Simulation summary

- BaMgOPo in P63mc, +2% biaxial strain in the (0001) plane: HSE06 theoretical E$_{gap}$ 2.60 eV
- C$_2$TaW in Pmm2, #25: HSE06 (remark: without LO-TO splitting) highest Γ-point phonon frequency 658 cm^-1
- MgPtZn in Amm2, #38: PBEsol formation energy per atom -0.56 eV per atom
- Ge$_4$MoTaTi$_6$ in C2/m, #12: N12 average volume per atom 15.3 A^3/atom